{"formula": "amorphous InGaZnO4 of low density (4.75 g/cm³)", "case": "O atom (neighbours Ga at 1.85 Å (which has 4 O), Ga at 1.86 Å (4 O), Ga at 1.97 Å (4 O)), defect-free, quenched sample 8, 1 eV broadening, energy scale calibrated to ZnO's measured peak", "xc": "LAK with a full core hole on r2SCAN geometries", "remark": "such values missed their lab check; a learned potential made the glass", "O K-edge absorption threshold (taken at a cross-section of 0.25 Mb) [eV]": 532.75, "center of mass of the O K-edge XAS spectrum between 528 and 548 eV [eV]": 538.73, "O K-edge XAS peak position (1st of 2 peaks) [eV]": 535.1, "O K-edge XAS peak position (peak 2 of 2) [eV]": 539.9}
{"formula": "In-Ga-Zn oxide (amorphous, 2:1:3 metal atomic ratio)", "case": "O atom (neighbours Zn at 1.95 Å (which has 4 O), Zn at 1.96 Å (4 O), Zn at 1.96 Å (4 O), In at 2.39 Å (6 O)), pristine, quenched model 3, 1 eV broadening, energies calibrated against the measured ZnO peak", "xc": "LAK with a full core hole on r2SCAN geometries", "remark": "such values missed their lab check; a learned potential made the glass", "O K-edge absorption threshold (taken at a cross-section of 0.25 Mb) [eV]": 531.64, "center of mass of the O K-edge XAS spectrum between 528 and 548 eV [eV]": 538.44, "O K-edge XAS peak position (1st of 4 peaks) [eV]": 533.4, "O K-edge XAS peak position (peak 2 of 4) [eV]": 534.8, "O K-edge XANES peak position (peak 3 of 4) [eV]": 537.7, "O K-edge NEXAFS peak position (4th of 4) [eV]": 545.9}
{"formula": "amorphous ternary oxide containing indium and gallium in a mole ratio of 1 to 5", "case": "O atom (neighbours Ga at 1.80 Å (which has 4 O), Ga at 1.91 Å (6 O), Ga at 1.94 Å (6 O)), pristine, quenched model 2, 1 eV broadening, energies calibrated against the measured ZnO peak", "xc": "r2SCAN with a full core hole", "remark": "such values missed their lab check; a learned potential made the glass", "O K-edge absorption threshold (taken at a cross-section of 0.25 Mb) [eV]": 532.76, "center of mass of the O K-edge XAS spectrum between 528 and 548 eV [eV]": 539.10, "O K-edge XAS peak position (1st of 2 peaks) [eV]": 534.6, "O K-edge XAS peak position (peak 2 of 2) [eV]": 540.2}
{"formula": "amorphous Ga-Zn oxide (Ga:Zn = 1:5)", "case": "O atom (neighbours Zn at 1.91 Å (which has 4 O), Zn at 1.92 Å (4 O), Zn at 2.06 Å (4 O), Zn at 2.08 Å (5 O)), defect-free, quenched sample 5, 1 eV broadening, energy scale calibrated to ZnO's measured peak", "xc": "LAK with a full core hole on r2SCAN geometries", "remark": "such values missed their lab check; a learned potential made the glass", "O K-edge absorption threshold (taken at a cross-section of 0.25 Mb) [eV]": 531.76, "center of mass of the O K-edge XAS spectrum between 528 and 548 eV [eV]": 538.51, "O K-edge XAS peak position (1st of 2 peaks) [eV]": 536.9, "O K-edge XAS peak position (peak 2 of 2) [eV]": 539.2}
{"formula": "amorphous ternary oxide containing indium and zinc in a mole ratio of 1 to 5", "case": "O atom (neighbours Zn at 1.91 Å (which has 4 O), Zn at 1.96 Å (4 O), Zn at 2.01 Å (4 O), Zn at 2.24 Å (4 O)), pristine, quenched model 4, 1 eV broadening, energies calibrated against the measured ZnO peak", "xc": "r2SCAN with half a core hole", "remark": "such values missed their lab check; a learned potential made the glass", "O K-edge absorption threshold (taken at a cross-section of 0.25 Mb) [eV]": 531.48, "center of mass of the O K-edge XAS spectrum between 528 and 548 eV [eV]": 538.60, "O K-edge XAS peak position (1st of 3 peaks) [eV]": 537.2, "O K-edge XAS peak position (peak 2 of 3) [eV]": 542.8, "O K-edge XANES peak position (peak 3 of 3) [eV]": 546.8}
{"formula": "amorphous ternary oxide containing gallium and zinc in a mole ratio of 2 to 1", "case": "O atom (neighbours Ga at 1.80 Å (which has 4 O), Ga at 1.87 Å (4 O), Ga at 2.07 Å (5 O)), defect-free quenched model 5 in its rearranged, lower-energy state, convolved with a 1 eV broadening function, energy axis calibrated on the observed ZnO peak", "xc": "r2SCAN with a full core hole", "remark": "such values missed their lab check; a learned potential made the glass", "O K-edge absorption threshold (taken at a cross-section of 0.25 Mb) [eV]": 532.34, "center of mass of the O K-edge XAS spectrum between 528 and 548 eV [eV]": 538.74, "O K-edge XAS peak position (1st of 3 peaks) [eV]": 534.1, "O K-edge XAS peak position (peak 2 of 3) [eV]": 536.4, "O K-edge XANES peak position (peak 3 of 3) [eV]": 539.0}
{"formula": "amorphous ternary oxide containing indium and gallium in a mole ratio of 2 to 1", "case": "O atom (neighbours In at 2.09 Å (which has 6 O), In at 2.17 Å (6 O), In at 2.22 Å (6 O)), pristine, quenched model 8, 1 eV broadening, energies calibrated against the measured ZnO peak", "xc": "r2SCAN with half a core hole", "remark": "such values missed their lab check; a learned potential made the glass", "O K-edge absorption threshold (taken at a cross-section of 0.25 Mb) [eV]": 530.34, "center of mass of the O K-edge XAS spectrum between 528 and 548 eV [eV]": 538.15, "O K-edge XAS peak position (1st of 3 peaks) [eV]": 532.1, "O K-edge XAS peak position (peak 2 of 3) [eV]": 536.9, "O K-edge XANES peak position (peak 3 of 3) [eV]": 539.3}
{"formula": "In-Ga-Zn oxide (amorphous, 1:4:1 metal atomic ratio)", "case": "mean spectrum of 8 random O atoms, pristine, quenched model 6, 1 eV broadening, energies calibrated against the measured ZnO peak", "xc": "r2SCAN with half a core hole", "remark": "such values missed their lab check; a learned potential made the glass", "O K-edge absorption threshold (taken at a cross-section of 0.25 Mb) [eV]": 532.45, "center of mass of the O K-edge XAS spectrum between 528 and 548 eV [eV]": 539.11, "E_peak of the O K-edge absorption (single peak) [eV]": 535.2}